Computed values

[r²SCAN] Fe2Co2Pd4As3P (space group Fmm2), +1.2% shear strain between [010] and [001]: density of states within about 0.4 eV of the Fermi level = 0.744 states/eV per atom, energy relative to the unstrained cell = 0.159 meV/atom, shear stress = 0.329 GPa
[r²SCAN] ε-Fe2N-type W2C, +2% (11-20) biaxial strain, out-of-plane dimension fixed: reflectance at 589 nm = 51.53 %, refractive index at 589 nm = 3.451, extinction coefficient at 589 nm = 2.944, refractive index at 193 nm = 2.245, extinction coefficient at 193 nm = 2.213
[mBEEF] Al2In3As3Sb2 (space group Imm2): mean electron mass = 0.05 m_e
[PBEsol+DMFT] VCa3N3 (space group Cmcm): largest lasting moment of a d shell in the paramagnet = 0.049 μB, largest instantaneous moment of a d shell = 1.516 μB
[r2SCAN+rVV10] NiWSb2 (space group P63/mmc): energy of formation = 0.21 eV/atom
[SOGGA] Al4GaCu5 (space group P4/mmm): volume = 13.0 Å³/atom
[WC] SnPdAg (space group F-43m), with the lattice vectors of AgAuSn: density of states within about 0.2 eV of the Fermi level = 0.468 states/eV per atom, mean Fermi velocity = 9.442 10⁵ m/s
[LDA] C18H10Cl2O2S2 (space group P-1), uniaxially strained by -3.6% along [100] (remark: doubtful): mean electron mass = 6.51 m_e